Calculated properties

DFT-r2SCAN run on GdTi6Sn4 (0001) surface (R-3m), outermost layer 3 Ti, subsurface Sn and, on the other side, outermost layer GdSn2, subsurface 3 Ti finished: average surface energy = 1.40 J/m^2, average isotropic surface stress (positive = tensile) = 1.4 N/m
DFT-r2SCAN run on Cs9Tl4O3 (211) surface (I23), outermost layer Tl, subsurface 2 Cs and, on the other side, outermost layer Cs, subsurface Cs and 2 Cs finished: average surface energy = 0.19 J/m^2, average isotropic surface stress (positive = tensile) = 0.2 N/m
DFT-r2SCAN run on VRu2Ir (001) surface (P1), outermost layer RuIr, subsurface VIr and, on the other side, outermost layer 2 Ru, subsurface V finished: average surface energy = 2.73 J/m^2, average isotropic surface stress (positive = tensile) = 3.2 N/m
DFT-r2SCAN run on NdFe2Si2 (101) surface (I4/mmm), outermost layer Nd, subsurface Fe and, on the other side, outermost layer Fe, subsurface Si finished: average surface energy = 1.80 J/m^2, average isotropic surface stress (positive = tensile) = 0.0 N/m
r2SCAN+rVV10 run on Ag2HgSnTe2S2 (010) surface (Fmm2), outermost layer HgSnS2, subsurface Ag2Te2 and, on the other side, outermost layer Ag2Te2, subsurface HgSnS2 finished: average surface energy = 0.41 J/m^2, average isotropic surface stress (positive = tensile) = 1.1 N/m
DFT-r2SCAN run on Pt8Al21 (110) surface (I41/a), outermost layer Al, subsurface Al, Al and PtAl and, on the other side, outermost layer Al, subsurface Al and PtAl finished: average surface energy = 1.51 J/m^2, average isotropic surface stress (positive = tensile) = 1.1 N/m
DFT-r2SCAN run on ZnAl2SeS3 (1-10) surface (P1), outermost layer a half layer of AlSeS, subsurface ZnAlS2 finished: average surface energy = 0.77 J/m^2, E − E_VBM of occupied surface states = 0.95 eV, average isotropic surface stress (positive = tensile) = 0.1 N/m
r2SCAN+U run on Zn2Fe3RhO8 (R-3m), (01-12) surface, ending in half a plane of Zn over Fe2O4 and, on the other side, ending in half a plane of Zn over 2 O finished: average surface energy = 1.44 J/m^2, E − E_VBM of occupied surface states = 0.46 eV, bulk CBM minus lowest unoccupied surface-state energy = 0.14 eV, average isotropic surface stress (positive = tensile) = -0.6 N/m
DFT-r2SCAN run on Fe6GaSi (P4/mmm), (101) surface, ending in half a plane of Fe over 2 Fe, 2 Fe and GaSi and, on the other side, ending in half a plane of Fe over GaSi, 2 Fe and 2 Fe finished: average surface energy = 2.29 J/m^2, average isotropic surface stress (positive = tensile) = 2.1 N/m
DFT-r2SCAN run on yttrium platinum borocarbide (101) surface (I4/mmm), outermost layer Pt, subsurface B and, on the other side, outermost layer Y, subsurface Pt finished: average surface energy = 1.92 J/m^2, average isotropic surface stress (positive = tensile) = 1.3 N/m
r2SCAN+rVV10 run on Ag3TiSe4 (P-43m), (111) surface, ending in Ti over 3 Se and, on the other side, ending in 3 Ag over Se finished: average surface energy = 0.48 J/m^2, average isotropic surface stress (positive = tensile) = 0.4 N/m
DFT-r2SCAN run on ScIn(AsO4)2 (110) surface (I-4m2), outermost layer 2 O, subsurface ScAs and, on the other side, outermost layer 2 O, subsurface InAs finished: average surface energy = 0.90 J/m^2, E − E_VBM of occupied surface states = 0.46 eV, bulk CBM minus lowest unoccupied surface-state energy = 0.18 eV, average isotropic surface stress (positive = tensile) = 2.5 N/m
DFT-r2SCAN run on MoCoB (Pnma), (100) surface, ending in Mo over Mo and, on the other side, ending in Co over B finished: average surface energy = 3.86 J/m^2, average isotropic surface stress (positive = tensile) = 4.3 N/m
DFT-r2SCAN run on Ti3N (0001) surface (P6322), outermost layer N, subsurface 3 Ti and, on the other side, outermost layer 3 Ti, subsurface N finished: average surface energy = 2.75 J/m^2, average isotropic surface stress (positive = tensile) = 1.1 N/m
DFT-r2SCAN run on Nb5N6 (10-10) surface (P63/mcm), outermost layer NbN2, subsurface Nb2N2 and, on the other side, outermost layer Nb2N2, subsurface Nb2N2 finished: average surface energy = 2.56 J/m^2, average isotropic surface stress (positive = tensile) = 0.1 N/m
DFT-r2SCAN run on SrMgAu2Ga2 (10-11) surface (P-3m1), outermost layer Mg, subsurface Au and, on the other side, outermost layer Au, subsurface Ga finished: average surface energy = 0.95 J/m^2, average isotropic surface stress (positive = tensile) = 0.5 N/m